DFT results

DFT-r2SCAN run on Zn₃Mn₄GeN₈ (R3m) finished: computed electronic band gap = 0.00 eV